Simulation summary

Formula & Space group & System & Functional & Remark & Result \\
\hline
ordered Sn0.2Si0.3Ge0.5 & R3m & - & PET-OMat-S (machine-learned potential) & without LO-TO splitting & top optical phonon 380 cm-1 \\
ordered Ge2.5Si0.5N4 & I-4 & ε_biax = -1.2% in the (001) plane & DFT (PBEsol) & - & computed smallest direct gap 2.429 eV \\